Simulation summary

Y₆B₇F₆ [Amm2], compare: mixture by PBEsol -> volume in PBEsol 13.13 Å³ per atom, formation energy in PBEsol -2.017 eV per atom
KNaN₂O₄ [C2/m], compare: mixture by PBEsol -> volume in PBEsol 15.77 Å³ per atom, formation energy in PBEsol -0.977 eV per atom
GaZn₃Cu₄ [Im3̄m], compare: elements by PBEsol -> volume in PBEsol 12.43 Å³ per atom, formation energy in PBEsol -0.106 eV per atom
SnBi₂Te₂ [P3̄m1], compare: elements by PBEsol -> volume in PBEsol 32.78 Å³ per atom, formation energy in PBEsol -0.187 eV per atom